{"compound": "Cs₂SnPbCl₃Br₃", "space_group": "#6", "system": "1.5 GPa", "method": "LAK", "direction-averaged hole mass mh (harmonic mean) [m0]": 0.219}
{"compound": "GeSiO4", "space_group": "P321", "system": "at 3 GPa", "method": "r2SCAN", "direction-averaged hole mass mh (harmonic mean) [m0]": 2.090}